Calculated properties

1. triclinic C6H8F5NS (space group P-1): r²SCAN+rVV10 shifted to the HSE06 gap threshold energy for direct absorption of 1 per micrometer 5.33 eV, calculated absorption threshold measured from the band-gap energy 0.31 eV, threshold energy for direct absorption of 10 per micrometer 5.71 eV, coefficient of direct absorption for 589 nm light 0.00 per μm, ideal solar cell efficiency η (thickness L = 0.5 μm, direct absorption) 0.0 %
2. rhombohedral Fr2Hf(BO3)2 (space group R-3m): r²SCAN shifted to the HSE06 gap threshold energy for direct absorption of 1 per micrometer 5.44 eV, calculated absorption threshold measured from the band-gap energy 1.16 eV, threshold energy for direct absorption of 10 per micrometer 6.67 eV, coefficient of direct absorption for 589 nm light 0.00 per μm, ideal solar cell efficiency η (thickness L = 0.5 μm, direct absorption) 0.0 %
3. SrAu2(SO4)4 (space group C2/m): r²SCAN shifted to the HSE06 gap threshold energy for direct absorption of 1 per micrometer 3.83 eV, calculated absorption threshold measured from the band-gap energy 0.23 eV, threshold energy for direct absorption of 10 per micrometer 4.10 eV, coefficient of direct absorption for 589 nm light 0.00 per μm, ideal solar cell efficiency η (thickness L = 0.5 μm, direct absorption) 0.3 %
4. monoclinic CrBr2Cl (space group C2/m): r²SCAN+U+rVV10 shifted to the HSE06 gap threshold energy for direct absorption of 1 per micrometer 3.24 eV, calculated absorption threshold measured from the band-gap energy 0.24 eV, threshold energy for direct absorption of 10 per micrometer 3.42 eV, coefficient of direct absorption for 589 nm light 0.00 per μm, ideal solar cell efficiency η (thickness L = 0.5 μm, direct absorption) 2.5 %
5. orthorhombic BaCa2MoN4 (space group Pbca): r²SCAN shifted to the HSE06 gap threshold energy for direct absorption of 1 per micrometer 3.44 eV, calculated absorption threshold measured from the band-gap energy 0.03 eV, threshold energy for direct absorption of 10 per micrometer 3.57 eV, coefficient of direct absorption for 589 nm light 0.00 per μm, ideal solar cell efficiency η (thickness L = 0.5 μm, direct absorption) 1.5 %
6. tetragonal LiSb4F13 (space group I-4): r²SCAN shifted to the HSE06 gap threshold energy for direct absorption of 1 per micrometer 6.23 eV, calculated absorption threshold measured from the band-gap energy 0.16 eV, threshold energy for direct absorption of 10 per micrometer 6.44 eV, coefficient of direct absorption for 589 nm light 0.00 per μm, ideal solar cell efficiency η (thickness L = 0.5 μm, direct absorption) 0.0 %
7. monoclinic TaNbO5 (space group P2_1/c): r²SCAN shifted to the HSE06 gap threshold energy for direct absorption of 1 per micrometer 4.24 eV, calculated absorption threshold measured from the band-gap energy 0.14 eV, threshold energy for direct absorption of 10 per micrometer 4.74 eV, coefficient of direct absorption for 589 nm light 0.00 per μm, ideal solar cell efficiency η (thickness L = 0.5 μm, direct absorption) 0.0 %
8. monoclinic SrBeGe2O6 (space group C2/c): r²SCAN shifted to the HSE06 gap threshold energy for direct absorption of 1 per micrometer 5.29 eV, calculated absorption threshold measured from the band-gap energy 0.23 eV, threshold energy for direct absorption of 10 per micrometer 6.05 eV, coefficient of direct absorption for 589 nm light 0.00 per μm, ideal solar cell efficiency η (thickness L = 0.5 μm, direct absorption) 0.0 %
9. monoclinic RbGd(SO4)2·H2O (space group P2_1/c): r²SCAN shifted to the HSE06 gap threshold energy for direct absorption of 1 per micrometer 7.42 eV, calculated absorption threshold measured from the band-gap energy 0.02 eV, threshold energy for direct absorption of 10 per micrometer 9.76 eV, coefficient of direct absorption for 589 nm light 0.00 per μm, ideal solar cell efficiency η (thickness L = 0.5 μm, direct absorption) 0.0 %
10. Ba6Y2Al4O15 (space group P2/c): r²SCAN shifted to the HSE06 gap threshold energy for direct absorption of 1 per micrometer 5.84 eV, calculated absorption threshold measured from the band-gap energy 0.29 eV, threshold energy for direct absorption of 10 per micrometer 6.65 eV, coefficient of direct absorption for 589 nm light 0.00 per μm, ideal solar cell efficiency η (thickness L = 0.5 μm, direct absorption) 0.0 %
11. rhombohedral KTlAl2Br8 (space group R-3): r²SCAN shifted to the HSE06 gap+SOC threshold energy for direct absorption of 1 per micrometer 4.93 eV, calculated absorption threshold measured from the band-gap energy 0.03 eV, threshold energy for direct absorption of 10 per micrometer 5.03 eV, coefficient of direct absorption for 589 nm light 0.00 per μm, ideal solar cell efficiency η (thickness L = 0.5 μm, direct absorption) 0.0 %
12. Na3TlY2O6 (space group C2/m): r²SCAN shifted to the HSE06 gap threshold energy for direct absorption of 1 per micrometer 3.67 eV, calculated absorption threshold measured from the band-gap energy 0.30 eV, threshold energy for direct absorption of 10 per micrometer 3.97 eV, coefficient of direct absorption for 589 nm light 0.00 per μm, ideal solar cell efficiency η (thickness L = 0.5 μm, direct absorption) 0.7 %
13. tetragonal Fr2PoBr2Cl4 (space group I4/mmm): r²SCAN+rVV10 shifted to the HSE06 gap threshold energy for direct absorption of 1 per micrometer 3.92 eV, calculated absorption threshold measured from the band-gap energy 0.38 eV, threshold energy for direct absorption of 10 per micrometer 3.98 eV, coefficient of direct absorption for 589 nm light 0.00 per μm, ideal solar cell efficiency η (thickness L = 0.5 μm, direct absorption) 0.1 %
14. Rb2CoTe2 (space group Ibam): r²SCAN+rVV10 shifted to the HSE06 gap threshold energy for direct absorption of 1 per micrometer 2.82 eV, calculated absorption threshold measured from the band-gap energy 0.00 eV, threshold energy for direct absorption of 10 per micrometer 2.83 eV, coefficient of direct absorption for 589 nm light 0.00 per μm, ideal solar cell efficiency η (thickness L = 0.5 μm, direct absorption) 6.8 %
15. tetragonal Rb2CdSnO4 (space group I-4): r²SCAN shifted to the HSE06 gap threshold energy for direct absorption of 1 per micrometer 3.22 eV, calculated absorption threshold measured from the band-gap energy 0.04 eV, threshold energy for direct absorption of 10 per micrometer 3.97 eV, coefficient of direct absorption for 589 nm light 0.00 per μm, ideal solar cell efficiency η (thickness L = 0.5 μm, direct absorption) 2.6 %
16. Sr4V2O4(Se2O5)(SeO3)4 (space group Fdd2): r²SCAN shifted to the HSE06 gap threshold energy for direct absorption of 1 per micrometer 4.18 eV, calculated absorption threshold measured from the band-gap energy 0.03 eV, threshold energy for direct absorption of 10 per micrometer 4.65 eV, coefficient of direct absorption for 589 nm light 0.00 per μm, ideal solar cell efficiency η (thickness L = 0.5 μm, direct absorption) 0.0 %
17. orthorhombic BiGaO3 (space group Pcca): r²SCAN shifted to the HSE06 gap threshold energy for direct absorption of 1 per micrometer 3.68 eV, calculated absorption threshold measured from the band-gap energy 0.58 eV, threshold energy for direct absorption of 10 per micrometer 4.60 eV, coefficient of direct absorption for 589 nm light 0.00 per μm, ideal solar cell efficiency η (thickness L = 0.5 μm, direct absorption) 0.5 %
18. Li2SmGdF8 (space group I-4): r²SCAN shifted to the HSE06 gap (remark: 4f levels left out) threshold energy for direct absorption of 1 per micrometer 10.05 eV, calculated absorption threshold measured from the band-gap energy 0.02 eV, threshold energy for direct absorption of 10 per micrometer 11.61 eV, coefficient of direct absorption for 589 nm light 0.00 per μm, ideal solar cell efficiency η (thickness L = 0.5 μm, direct absorption) 0.0 %
19. Rb2Ba(SeO3)2 (space group R-3m): r²SCAN+rVV10 shifted to the HSE06 gap threshold energy for direct absorption of 1 per micrometer 5.35 eV, calculated absorption threshold measured from the band-gap energy 0.13 eV, threshold energy for direct absorption of 10 per micrometer 5.85 eV, coefficient of direct absorption for 589 nm light 0.00 per μm, ideal solar cell efficiency η (thickness L = 0.5 μm, direct absorption) 0.0 %
20. monoclinic BaSrSiS4 (space group P2_1/m): r²SCAN+rVV10 shifted to the HSE06 gap threshold energy for direct absorption of 1 per micrometer 4.35 eV, calculated absorption threshold measured from the band-gap energy 0.39 eV, threshold energy for direct absorption of 10 per micrometer 4.90 eV, coefficient of direct absorption for 589 nm light 0.00 per μm, ideal solar cell efficiency η (thickness L = 0.5 μm, direct absorption) 0.0 %
21. rhombohedral Cs4SrMg3F12 (space group R-3m): r²SCAN shifted to the HSE06 gap threshold energy for direct absorption of 1 per micrometer 9.12 eV, calculated absorption threshold measured from the band-gap energy 0.16 eV, threshold energy for direct absorption of 10 per micrometer 9.99 eV, coefficient of direct absorption for 589 nm light 0.00 per μm, ideal solar cell efficiency η (thickness L = 0.5 μm, direct absorption) 0.0 %
22. trigonal NaSr3Y(PO4)3F (space group P-3): r²SCAN shifted to the HSE06 gap threshold energy for direct absorption of 1 per micrometer 8.15 eV, calculated absorption threshold measured from the band-gap energy 0.87 eV, threshold energy for direct absorption of 10 per micrometer 8.45 eV, coefficient of direct absorption for 589 nm light 0.00 per μm, ideal solar cell efficiency η (thickness L = 0.5 μm, direct absorption) 0.0 %
23. monoclinic Sr2Cu(AsO4)2 (space group C2/m): r²SCAN shifted to the HSE06 gap threshold energy for direct absorption of 1 per micrometer 4.29 eV, calculated absorption threshold measured from the band-gap energy 0.07 eV, threshold energy for direct absorption of 10 per micrometer 4.29 eV, coefficient of direct absorption for 589 nm light 0.00 per μm, ideal solar cell efficiency η (thickness L = 0.5 μm, direct absorption) 0.0 %
24. orthorhombic RbBi(SCN)4 (space group P2_12_12): r²SCAN shifted to the HSE06 gap threshold energy for direct absorption of 1 per micrometer 3.66 eV, calculated absorption threshold measured from the band-gap energy 0.06 eV, threshold energy for direct absorption of 10 per micrometer 3.77 eV, coefficient of direct absorption for 589 nm light 0.00 per μm, ideal solar cell efficiency η (thickness L = 0.5 μm, direct absorption) 0.7 %